DFT results

## GaRbSi3As4 in Cm
r2SCAN meta-GGA results
density: 3.64 g/cm³
cohesive energy: 3.54 eV/atom

## Rb2PbF6 (rubidium lead fluoride) in P-3m1
r2SCAN meta-GGA results
density: 5.20 g/cm³
energy above competing phases: -56 meV/atom
cohesive energy: 3.70 eV/atom

## TlAlF4 (thallium aluminum fluoride) in C2/c
r2SCAN meta-GGA results
density: 6.25 g/cm³
energy above competing phases: -26 meV/atom
cohesive energy: 4.79 eV/atom
expt.: TlAlF4 (tetragonal, P4/mmm): density = 6.09 g/cm³

## Ga3RhO6 (gallium rhodium oxide) in R3
r2SCAN+rVV10 results
density: 6.89 g/cm³
energy above competing phases: 29 meV/atom
cohesive energy: 5.02 eV/atom

## Tl4VCl6 (thallium vanadium chloride) in Im-3m
r2SCAN+U+rVV10 results
density: 5.06 g/cm³
energy above competing phases: 81 meV/atom

## AlCr(BO3)2 in R-3
r2SCAN+U results
density: 3.94 g/cm³
energy above competing phases: 0 meV/atom

## Li6Y3Si5 in Immm
DFT (PBE) results
density: 3.05 g/cm³
energy above competing phases: 67 meV/atom
cohesive energy: 3.67 eV/atom
states at Fermi level: 0.24 per eV per atom

## La2IrSi3 in Fmmm
DFT (PBE) results
density: 7.04 g/cm³
energy above competing phases: 8 meV/atom
cohesive energy: 5.81 eV/atom
states at Fermi level: 0.35 per eV per atom

## InZr2F9 (indium zirconium fluoride) in P-3m1
DFT (PBE) results
density: 2.85 g/cm³
energy above competing phases: -4 meV/atom
cohesive energy: 5.48 eV/atom

## Na2Li2SrP2 (sodium lithium strontium phosphide) in R-3m
r2SCAN meta-GGA results
density: 2.38 g/cm³
energy above competing phases: 6 meV/atom
cohesive energy: 2.81 eV/atom

## Cr3IrN (chromium iridium nitride) in Pm-3m
r2SCAN meta-GGA results
density: 10.31 g/cm³
energy above competing phases: 94 meV/atom
cohesive energy: 4.83 eV/atom
states at Fermi level: 0.59 per eV per atom

## MnLi2SiO4 in Pc
DFT (PBE) results
density: 3.06 g/cm³
energy above competing phases: 6 meV/atom
cohesive energy: 5.27 eV/atom

## YFe2Co3 in R3m
r2SCAN meta-GGA results
density: 7.52 g/cm³
energy above competing phases: 161 meV/atom
cohesive energy: 4.63 eV/atom
states at Fermi level: 0.77 per eV per atom

## BiTaSe3 (bismuth tantalum selenide) in Pma2
DFT (PBE) results
density: 8.26 g/cm³
energy above competing phases: 58 meV/atom
cohesive energy: 4.27 eV/atom
states at Fermi level: 0.54 per eV per atom

## LaAcNiO4 (lanthanum actinium nickel oxide) in I4mm
r2SCAN meta-GGA results
density: 8.29 g/cm³
energy above competing phases: 4 meV/atom
cohesive energy: 6.30 eV/atom

## K2GdReH6 (potassium gadolinium rhenium hydride) in Fm-3m
r2SCAN meta-GGA results
density: 5.47 g/cm³
energy above competing phases: 311 meV/atom
cohesive energy: 2.84 eV/atom

## Li3SCl in R-3m
r2SCAN meta-GGA results
density: 1.68 g/cm³
energy above competing phases: 22 meV/atom
cohesive energy: 3.51 eV/atom

## NiIr5Si2 (nickel iridium silicide) in Fmm2
r2SCAN meta-GGA results
density: 16.78 g/cm³
cohesive energy: 6.57 eV/atom
states at Fermi level: 0.52 per eV per atom

## Rb4Pb2Hf3O7 (rubidium lead hafnium oxide) in P-1
r2SCAN meta-GGA results
density: 5.75 g/cm³
energy above competing phases: 40 meV/atom
cohesive energy: 5.48 eV/atom

## TiTa2O6 (titanium tantalum oxide) in C2/m
r2SCAN+U results
density: 8.10 g/cm³
energy above competing phases: 35 meV/atom

## intermetallic Ba2Ca3Mg in P63/mmc
r2SCAN meta-GGA results
density: 2.43 g/cm³
cohesive energy: 2.00 eV/atom

## ordered Hg0.25Cd0.75 in R-3m
r2SCAN+rVV10 results
density: 10.24 g/cm³
cohesive energy: 1.17 eV/atom
states at Fermi level: 0.331 per eV per atom

## SrCeN2 (strontium cerium nitride) in Pmmn
r2SCAN meta-GGA results
density: 6.18 g/cm³
energy above competing phases: 16 meV/atom
cohesive energy: 5.22 eV/atom

## CaSeO3 in P21/c
r2SCAN meta-GGA results
density: 3.92 g/cm³
energy above competing phases: -84 meV/atom
cohesive energy: 4.66 eV/atom